{"compound": "CsCl-type IrAl", "system": "biaxially strained by +1.5% in the (111) plane", "method": "GGA-PBEsol", "remark": "doubtful", "density of states within about 0.2 eV of the Fermi level [states/eV per atom]": 0.345, "mean Fermi velocity [10⁵ m/s]": 3.844}
{"compound": "orthorhombic SnHg2STe2", "space_group": "Imm2", "method": "GGA-PBEsol", "density of states within about 0.2 eV of the Fermi level [states/eV per atom]": 0.306}
{"compound": "2H-NbSe2", "space_group": "P63/mmc", "method": "LDA", "density of states within about 0.2 eV of the Fermi level [states/eV per atom]": 0.963}
{"compound": "tetragonal La2Ni2SnSiN2", "space_group": "P4mm", "method": "GGA-PBEsol", "density of states within about 0.2 eV of the Fermi level [states/eV per atom]": 0.468, "shear modulus (Hill average) [GPa]": 54.57, "Young's modulus (Hill average) [GPa]": 143.6, "elastic constant C11 [GPa]": 165.3, "elastic constant C12 [GPa]": 110.5, "elastic constant C13 [GPa]": 97.56}